Computed values

DFT-r2SCAN gives InGa3Se4Te2 (Cm, No. 8) an orientationally averaged effective hole mass (harmonic average) of 0.790 mₑ.